Calculated properties

| compound | symmetry | functional | remark | net magnetization [μ_B/atom] | observed |
|---|---|---|---|---|---|
| SiClF3 | P2_1, no. 4 | r2SCAN+rVV10 | - | 0.00 | - |
| Sr-Pt compound Sr5Pt4 | Pnma, no. 62 | DFT-r2SCAN | - | 0.00 | - |
| Na2NiSn3O8 (sodium nickel tin oxide) | R3m, no. 160 | DFT-HSE06 | - | 0.00 | - |
| SrZn2O3 | Immm | DFT-r2SCAN | - | 0.00 | - |
| BaLa4Cu4FeO13 | P4/m | r2SCAN+rVV10 | - | 0.00 | - |
| Ba-In compound BaIn6 | Cmmm, no. 65 | DFT-r2SCAN | - | 0.00 | - |
| CaSbF5 | Pbcm, no. 57 | DFT-r2SCAN | - | 0.00 | - |
| orthoferrite SmFeO3 | Pnma | DFT-r2SCAN | 4f moments left out | 0.00 | saturation moment per atom 0.0082 μB (orthoferrite, in a saturating field, weak ferromagnetic moment of canted antiferromagnet) |
| PdCrO4 (palladium chromium oxide) | Cmmm, no. 65 | DFT-r2SCAN | - | 0.00 | - |
| MnSb4O12 | P1, no. 1 | DFT-HSE06 | - | 0.00 | - |
| Th-Tc-Al compound Th2TcAl3 | P6_3/mmc, no. 194 | DFT-r2SCAN | - | 0.00 | - |
| NdRuBr (neodymium ruthenium bromide) | P-3m1, no. 164 | vdW-DF-cx | 4f moments left out | 0.00 | - |
| ilmenite-type ZnGeO3 | R-3 | DFT-r2SCAN | - | 0.00 | - |
| cubic double perovskite Ba2MgWO6 | - | r2SCAN+U | - | 0.00 | - |
| TiVC (titanium vanadium carbide) | I-42d, no. 122 | DFT-r2SCAN | - | 0.00 | - |
| calcite-type ZnCO3 | - | r2SCAN+rVV10 | - | 0.00 | - |
| CaCu2O4 (calcium copper oxide) | I4_1/a, no. 88 | DFT-r2SCAN | - | 0.00 | - |
| MgNi2O4 | I41/amd | DFT-r2SCAN | - | 0.29 | - |
| LiClO4 | Pnma, no. 62 | DFT-r2SCAN | - | 0.00 | - |
| Mn-Ga compound MnGa3 | Pm-3m, no. 221 | DFT-r2SCAN | - | 0.95 | - |
| Mg2O(SO4) | C2/m, no. 12 | DFT-r2SCAN | - | 0.00 | - |
| CrMn3P4 (chromium manganese phosphide) | Pm, no. 6 | DFT-r2SCAN | - | 0.00 | - |
| PdRhO2 (palladium rhodium oxide) | R-3m, no. 166 | DFT-r2SCAN | - | 0.00 | - |
| Cs2TlAgF6 (cesium thallium silver fluoride) | Fm-3m, no. 225 | r2SCAN+rVV10 | - | 0.00 | - |